unsupported (110) thin film of I41/amd anatase TiO₂ with a thickness of 12 metal-atom layers, double-sided HF adsorption, 1 per side per 25 Å² cell / r²SCAN+rVV10 (remark: not checked against measurements) / mean bond length in cation plane 1 from each surface, averaged over both sides: 1.853 Å / mean bond length in cation plane 2 from each surface, averaged over both sides: 1.943 Å / mean bond length in cation plane 3 from each surface, averaged over both sides: 1.941 Å / mean bond length in cation plane 4 from each surface, averaged over both sides: 1.946 Å / mean bond length in cation plane 5 from each surface, averaged over both sides: 1.944 Å / mean bond length in cation plane 6 from each surface, averaged over both sides: 1.945 Å
free-standing fluorite-type CeO₂ (Fm-3m) nanosheet with (100) faces and 6 cation layers, lateral cell dimensions optimized, as-cut areas used, no adsorbates / r²SCAN+rVV10 (remark: not checked against measurements) / mean bond length in cation plane 1 from each surface, averaged over both sides: 2.243 Å / mean bond length in cation plane 2 from each surface, averaged over both sides: 2.339 Å / mean bond length in cation plane 3 from each surface, averaged over both sides: 2.339 Å
unsupported 6-cation-layer (111) slab cleaved from ferroelectric o-HfO₂ (Pca21), spontaneous polarization along c, positive termination takes up 1 OH⁻ and negative termination 1 H⁺, both per 45 Å² / r²SCAN+rVV10 (remark: not checked against measurements) / mean metal–ligand bond distance ⟨d⟩ in metal layer 1 numbered from the positive polar face: 2.135 Å / mean metal–ligand bond distance ⟨d⟩ in metal layer 2 numbered from the positive polar face: 2.131 Å / mean metal–ligand bond distance ⟨d⟩ in metal layer 3 numbered from the positive polar face: 2.132 Å / mean metal–ligand bond distance ⟨d⟩ in metal layer 4 numbered from the positive polar face: 2.131 Å / mean metal–ligand bond distance ⟨d⟩ in metal layer 5 numbered from the positive polar face: 2.130 Å / mean metal–ligand bond distance ⟨d⟩ in metal layer 6 numbered from the positive polar face: 2.110 Å
vacuum-separated Hf₀.₅Zr₀.₅O₂ (101) slab containing 8 cation layers and constructed from the monoclinic structure (space group P21/c), Hf and Zr on alternating planes, each surface covered with 3 H₂O per 41 Å² cell / r²SCAN+rVV10 (remark: not checked against measurements) / mean bond length in cation plane 1 from each surface, averaged over both sides: 2.103 Å / mean bond length in cation plane 2 from each surface, averaged over both sides: 2.137 Å / mean bond length in cation plane 3 from each surface, averaged over both sides: 2.133 Å / mean bond length in cation plane 4 from each surface, averaged over both sides: 2.132 Å